First-principles data

compound & symmetry & system & method & result \\
\hline
NbSi2 & P6222, #180 & C40 crystal, stretched in the [0001] direction, cell otherwise free to relax & r²SCAN & bond length d of the most stretched Si–Si pair at a tensile strain of 12.5% 2.798 angstrom; bond length d of the most stretched Si–Si pair at a tensile strain of 15% 2.846 angstrom \\
TiSi2 & P6222, #180 & C40, [01-10](0001) shear, all other σ_ij = 0 & r²SCAN & bond length d of the most stretched Si–Si pair at a shear strain of 28% 2.983 angstrom \\